First-principles data

Q: What does r2SCAN meta-GGA give for a neutral O monovacancy (v(O)) (next to 2 Sb and 1 V) in SbVO₄ (No. 109) (24-atom cell)?
A: The total spin magnetic moment of the cell is 6.023 μ_B and the largest local spin magnetic moment μ_spin is 1.570 μ_B.

Q: What does DFT (PBEsol) give for Pb substituting for Al (Pb(Al)) (4-fold site) in θ-aluminium oxide (No. 12) (1 in 16) (remark: doubtful: the cell isn't fully relaxed)?
A: The total spin magnetic moment of the cell is 0.999 μ_B and the largest local spin magnetic moment μ_spin is 0.177 μ_B.

Q: What does rVV10+U give for a neutral Mg vacancy (site 2 of 2) in Mg3MnO4 (Cmmm) (32-atom cell)?
A: The total spin magnetic moment of the cell is 0.000 μ_B and the largest local spin magnetic moment μ_spin is 4.613 μ_B.

Task: estimate the r2SCAN+D3(BJ) result for I substituting for S (site 1 of 3) in Hf5S3Se7 (P3m1) (1 in 9) (remark: doubtful: the moment doesn't fit the electron count, so bands are partly filled on this k-mesh).
Answer: total spin magnetic moment of the cell 0.519 μ_B and largest local spin magnetic moment μ_spin 0.098 μ_B

Task: estimate the DFT (PBEsol) result for Cu substituting for Pd (Cu(Pd)) (site 3 of 4) in Cr₂MnPd₉ (No. 123) (1 in 36) (remark: doubtful).
Answer: total spin magnetic moment of the cell 37.38 μ_B

Q: What does r2SCAN+rVV10 give for Bi substituting for S (Bi(S)) (next to 2 Co, 1 Cr and 1 Mg) in MgCoCrS₄ (No. 74) (1 in 16)?
A: The total spin magnetic moment of the cell is 13 μ_B and the largest local spin magnetic moment μ_spin is 2.986 μ_B.

Task: estimate the r2SCAN meta-GGA result for a neutral Sc self-interstitial (Scᵢ) in Fr₂ScInCl₆ (No. 225) (30-atom cell).
Answer: total spin magnetic moment of the cell 3 μ_B and largest local spin magnetic moment μ_spin 1.004 μ_B

Task: estimate the TASK result for Ga substituting for Pd (Ga(Pd)) (site 2 of 2) in Ba₂CaPd₃O₆ (No. 69) (1 in 6).
Answer: total spin magnetic moment of the cell 1 μ_B and largest local spin magnetic moment μ_spin 0.650 μ_B

Q: What does mBJ give for Pb substituting for In (Pb(In)) in InGa₂N₃ (No. 31) (1 in 4) (remark: doubtful)?
A: The total spin magnetic moment of the cell is 0.125 μ_B and the largest local spin magnetic moment μ_spin is 0.029 μ_B.

Task: estimate the r2SCAN+D3(BJ) result for P substituting for O (P(O)) (site 2 of 3) in CsLi₂H₃O₃ (No. 11) (16.7% P).
Answer: total spin magnetic moment of the cell 1 μ_B and largest local spin magnetic moment μ_spin 0.115 μ_B

Task: estimate the r2SCAN meta-GGA result for Sb substituting for Pb (Sb(Pb)) in YCuPbS₃ (No. 62) (1 in 8).
Answer: total spin magnetic moment of the cell 1 μ_B and largest local spin magnetic moment μ_spin 0.368 μ_B

Task: estimate the r2SCAN meta-GGA result for Cu substituting for Fe in Fe2TlSe2 (I4/mmm) (1 in 10).
Answer: total spin magnetic moment of the cell 32 μ_B and largest local spin magnetic moment μ_spin 3.297 μ_B